{"formula": "YFe2Ga", "sg": "Pmma", "case": "neutral Y vacancy (V_{Y}), Y-rich", "xc": "r2SCAN", "formation energy [eV]": 3.27}